First-principles data

## Ag3VS2Se2 (space group Cmm2, no. 35)
hybrid DFT (HSE06) results
calculated minimum direct band gap: 1.831 eV
hole effective mass m_h* harmonically averaged over directions: 0.660 m0

## RuAsP (space group Pmn21, no. 31)
TPSS results
calculated minimum direct band gap: 0.920 eV

## SrGeV2O8 (space group P-3, no. 147)
hybrid DFT (HSE06) results
calculated minimum direct band gap: 4.910 eV

## cubic CaGeO3 perovskite
hybrid DFT (HSE06) results
calculated minimum direct band gap: 3.849 eV